Simulation summary

r²SCAN run on Ti₄GeSi₇ (space group P1̄, no. 2) finished: mean Bader basin volume (Ti) = 9.9 Å³, mean Bader basin volume (Ge) = 18.0 Å³, mean Bader basin volume (Si) = 16.5 Å³
r²SCAN run on YScIrZn (space group F-43m) finished: mean Bader basin volume (Y) = 14.4 Å³, mean Bader basin volume (Sc) = 11.4 Å³, mean Bader basin volume (Ir) = 30.9 Å³, mean Bader basin volume (Zn) = 20.1 Å³
r2SCAN+U run on CrTiF₆ (space group I4/mmm, no. 139) finished: mean Bader basin volume (Cr) = 10.1 Å³, mean Bader basin volume (Ti) = 6.5 Å³, mean Bader basin volume (F) = 15.8 Å³
r²SCAN run on Ti₂VNiIr₂Al₂ (space group P4̄m2, no. 115) finished: mean Bader basin volume (Ti) = 9.2 Å³, mean Bader basin volume (V) = 11.9 Å³, mean Bader basin volume (Ni) = 14.3 Å³, mean Bader basin volume (Ir) = 27.4 Å³, mean Bader basin volume (Al) = 6.3 Å³
r²SCAN run on Ag₂Au₈Ga (space group C2/m, no. 12) finished: mean Bader basin volume (Ag) = 15.5 Å³, mean Bader basin volume (Au) = 18.4 Å³, mean Bader basin volume (Ga) = 12.8 Å³
r2SCAN+rVV10 run on Cs₂CuAmCl₆ (space group Fm3̄m, no. 225) finished: mean Bader basin volume (Cs) = 36.5 Å³, mean Bader basin volume (Cu) = 11.6 Å³, mean Bader basin volume (Am) = 19.9 Å³, mean Bader basin volume (Cl) = 29.8 Å³
r2SCAN+rVV10 run on CsKYb₂P₂ (space group P4mm, no. 99) finished: mean Bader basin volume (Cs) = 41.0 Å³, mean Bader basin volume (K) = 25.4 Å³, mean Bader basin volume (Yb) = 19.1 Å³, mean Bader basin volume (P) = 43.3 Å³
r²SCAN run on Sr₂CaF₇ (space group C2/m, no. 12) finished: mean Bader basin volume (Sr) = 15.6 Å³, mean Bader basin volume (Ca) = 11.8 Å³, mean Bader basin volume (F) = 13.9 Å³
r²SCAN run on Hf₅Ge₄ (space group P6₃/mcm, no. 193) finished: mean Bader basin volume (Hf) = 15.3 Å³, mean Bader basin volume (Ge) = 22.2 Å³
r²SCAN run on Hf₂NbGe₆ (space group C222, no. 21) finished: mean Bader basin volume (Hf) = 14.1 Å³, mean Bader basin volume (Nb) = 15.3 Å³, mean Bader basin volume (Ge) = 18.3 Å³
r²SCAN run on Nb₆Co₇ mu phase finished: mean Bader basin volume (Nb) = 15.0 Å³, mean Bader basin volume (Co) = 12.9 Å³
r2SCAN+U run on Sr₄NiRe₂O₁₂ (space group R3̄m, no. 166) finished: mean Bader basin volume (Sr) = 15.7 Å³, mean Bader basin volume (Ni) = 8.2 Å³, mean Bader basin volume (Re) = 8.4 Å³, mean Bader basin volume (O) = 12.3 Å³
r²SCAN run on FrAm(SeO₄)₂ (space group P1̄, no. 2) finished: mean Bader basin volume (Fr) = 42.4 Å³, mean Bader basin volume (Am) = 18.6 Å³, mean Bader basin volume (Se) = 8.6 Å³, mean Bader basin volume (O) = 18.8 Å³
r²SCAN run on LuPdAs (space group P6̄2m, no. 189) finished: mean Bader basin volume (Lu) = 14.2 Å³, mean Bader basin volume (Pd) = 19.6 Å³, mean Bader basin volume (As) = 21.3 Å³
r²SCAN run on NbP (space group P6̄m2, no. 187) finished: mean Bader basin volume (Nb) = 14.1 Å³, mean Bader basin volume (P) = 18.0 Å³
r²SCAN run on TaNbW (space group Cmcm, no. 63) finished: mean Bader basin volume (Ta) = 16.7 Å³, mean Bader basin volume (Nb) = 15.4 Å³, mean Bader basin volume (W) = 19.5 Å³
r²SCAN run on BaMgAg₂ (space group R3m, no. 160) finished: mean Bader basin volume (Ba) = 34.0 Å³, mean Bader basin volume (Mg) = 14.7 Å³, mean Bader basin volume (Ag) = 33.9 Å³
r²SCAN run on Li₁₂UN₆ (space group R3̄, no. 148) finished: mean Bader basin volume (Li) = 3.4 Å³, mean Bader basin volume (U) = 15.2 Å³, mean Bader basin volume (N) = 24.0 Å³
r2SCAN+rVV10 run on AuSb₂ (space group P3̄m1, no. 164) finished: mean Bader basin volume (Au) = 23.6 Å³, mean Bader basin volume (Sb) = 24.9 Å³
r2SCAN+rVV10 run on CsNa2Sn2Cl7 (space group Imm2) finished: mean Bader basin volume (Cs) = 41.7 Å³, mean Bader basin volume (Na) = 9.3 Å³, mean Bader basin volume (Sn) = 21.8 Å³, mean Bader basin volume (Cl) = 34.2 Å³
r²SCAN run on Sr₂Rh₃Ge₅ (space group Ibam, no. 72) finished: mean Bader basin volume (Sr) = 17.2 Å³, mean Bader basin volume (Rh) = 20.5 Å³, mean Bader basin volume (Ge) = 18.6 Å³
r²SCAN run on Ca₇Mg₂N₆ (space group C2/m, no. 12) finished: mean Bader basin volume (Ca) = 13.7 Å³, mean Bader basin volume (Mg) = 5.6 Å³, mean Bader basin volume (N) = 22.7 Å³
r²SCAN run on RhPdPtSn (space group F-43m) finished: mean Bader basin volume (Rh) = 16.0 Å³, mean Bader basin volume (Pd) = 14.9 Å³, mean Bader basin volume (Pt) = 18.2 Å³, mean Bader basin volume (Sn) = 14.5 Å³
r2SCAN+U run on Mn₂OF₂ (space group C2/c, no. 15) finished: mean Bader basin volume (Mn) = 10.6 Å³, mean Bader basin volume (O) = 14.3 Å³, mean Bader basin volume (F) = 13.4 Å³
r2SCAN+rVV10 run on Hg₂TlBr (space group Cmcm, no. 63) finished: mean Bader basin volume (Hg) = 28.3 Å³, mean Bader basin volume (Tl) = 27.9 Å³, mean Bader basin volume (Br) = 34.5 Å³
r²SCAN run on CaRh₃Zn₂ (space group P6/mmm, no. 191) finished: mean Bader basin volume (Ca) = 13.7 Å³, mean Bader basin volume (Rh) = 20.3 Å³, mean Bader basin volume (Zn) = 13.1 Å³
r²SCAN run on Sr₄Ag₃Ga (space group Pmm2, no. 25) finished: mean Bader basin volume (Sr) = 23.6 Å³, mean Bader basin volume (Ag) = 39.6 Å³, mean Bader basin volume (Ga) = 39.0 Å³
r²SCAN run on Ag2Mo2O7 (space group P-1) finished: mean Bader basin volume (Ag) = 18.4 Å³, mean Bader basin volume (Mo) = 9.2 Å³, mean Bader basin volume (O) = 13.0 Å³
r²SCAN run on MnCoAl₂ (space group P4/mmm, no. 123) finished: mean Bader basin volume (Mn) = 15.8 Å³, mean Bader basin volume (Co) = 19.0 Å³, mean Bader basin volume (Al) = 7.4 Å³
r²SCAN run on LaAgO₃ (space group R3̄c, no. 167) finished: mean Bader basin volume (Ag) = 11.9 Å³, mean Bader basin volume (La) = 18.5 Å³, mean Bader basin volume (O) = 12.3 Å³
r2SCAN+U run on TlCuGaF₆ (space group C2, no. 5) finished: mean Bader basin volume (Tl) = 31.9 Å³, mean Bader basin volume (Cu) = 9.2 Å³, mean Bader basin volume (Ga) = 6.6 Å³, mean Bader basin volume (F) = 15.1 Å³
r2SCAN+rVV10 run on NaScIn₂Br₆ (space group R3, no. 146) finished: mean Bader basin volume (Na) = 9.1 Å³, mean Bader basin volume (Sc) = 10.3 Å³, mean Bader basin volume (In) = 32.6 Å³, mean Bader basin volume (Br) = 37.5 Å³